Within r2SCAN+U and HSE06, Ti2O2F3 [Cc] (remark: signs depend on the cell's orientation) is found to have a piezoelectric coefficient d11 of 0.6 pC/N, a piezoelectric coefficient d12 of 0.4 pC/N, a piezoelectric coefficient d13 of -1.4 pC/N, a piezoelectric coefficient d15 of -7.9 pC/N, a piezoelectric coefficient d24 of -6.1 pC/N and a piezoelectric coefficient d26 of 7.3 pC/N.
Within r2SCAN, half-Heusler NiDySb (remark: signs depend on the cell's orientation) is found to have a piezoelectric coefficient d14 of 6.6 pC/N.
monoclinic TiZr3Pb4O12 [Pm] was studied in r2SCAN (remark: signs depend on the cell's orientation), where its piezoelectric coefficient d31 equals -69.9 pC/N, its piezoelectric coefficient d32 equals 17.1 pC/N, its piezoelectric coefficient d33 equals 61.1 pC/N and its piezoelectric coefficient d35 equals -2.8 pC/N.
orthorhombic Ag2GeO3 [Cmc2_1] was studied in r2SCAN (remark: signs depend on the cell's orientation), where its piezoelectric coefficient d15 equals -0.5 pC/N, its piezoelectric coefficient d24 equals 1.8 pC/N, its piezoelectric coefficient d31 equals 13.8 pC/N, its piezoelectric coefficient d32 equals 6.2 pC/N and its piezoelectric coefficient d33 equals -27.0 pC/N.
Within r2SCAN+rVV10 and r2SCAN, Cd4Te3S [Pmn21] (remark: signs depend on the cell's orientation) is found to have a piezoelectric coefficient d15 of 8.7 pC/N, a piezoelectric coefficient d24 of 9.1 pC/N, a piezoelectric coefficient d31 of 2.4 pC/N, a piezoelectric coefficient d32 of 2.9 pC/N and a piezoelectric coefficient d33 of -4.6 pC/N.
Within r2SCAN+rVV10 and r2SCAN, tetragonal CdAs2 [I4_122] (remark: signs depend on the cell's orientation) is found to have a piezoelectric coefficient d14 of -5.8 pC/N.
monoclinic In2Te2Se [Cc] was studied in r2SCAN+rVV10 and r2SCAN (remark: signs depend on the cell's orientation), where its piezoelectric coefficient d31 equals -0.9 pC/N, its piezoelectric coefficient d32 equals -4.2 pC/N, its piezoelectric coefficient d33 equals 1.9 pC/N and its piezoelectric coefficient d35 equals -4.2 pC/N.
Within r2SCAN+U and HSE06, triclinic Mn2CoSr4O9 [P1] (remark: signs depend on the cell's orientation) is found to have a piezoelectric coefficient d31 of 0.1 pC/N, a piezoelectric coefficient d32 of 0.4 pC/N, a piezoelectric coefficient d33 of -0.3 pC/N, a piezoelectric coefficient d34 of -2.0 pC/N, a piezoelectric coefficient d35 of -0.5 pC/N and a piezoelectric coefficient d36 of 0.1 pC/N.
triclinic GeTeSe [P1] was studied in r2SCAN+rVV10 and r2SCAN (remark: signs depend on the cell's orientation), where its piezoelectric coefficient d21 equals 0.8 pC/N, its piezoelectric coefficient d22 equals -3.2 pC/N, its piezoelectric coefficient d23 equals -16.1 pC/N, its piezoelectric coefficient d24 equals 18.6 pC/N, its piezoelectric coefficient d25 equals -29.8 pC/N and its piezoelectric coefficient d26 equals 13.5 pC/N.
trigonal RuAlBaO6 [P312] was studied in r2SCAN and HSE06 (remark: signs depend on the cell's orientation), where its piezoelectric coefficient d14 equals -2.0 pC/N and its piezoelectric coefficient d22 equals 1.9 pC/N.
Within r2SCAN, hexagonal GaLuO3 [P6_3cm] (remark: signs depend on the cell's orientation) is found to have a piezoelectric coefficient d15 of 0.7 pC/N, a piezoelectric coefficient d31 of 0.2 pC/N and a piezoelectric coefficient d33 of -0.5 pC/N.
hexagonal BaLiAs [P-6m2] was studied in r2SCAN+rVV10 and r2SCAN (remark: signs depend on the cell's orientation), where its piezoelectric coefficient d22 equals -5.2 pC/N.